Calculated properties

crystal  case  theory  remark  shortest nonbonded W···Se distance between adsorbate W and surface Se [angstrom]  largest change in W-F bond length on adsorption [angstrom]
WF6 adsorbed on a free monolayer of WSe2  coverage 0.66 per nm², intact  r²SCAN+rVV10  the gap nearly closes, so it's sensitive to the cell and method  4.39  0.003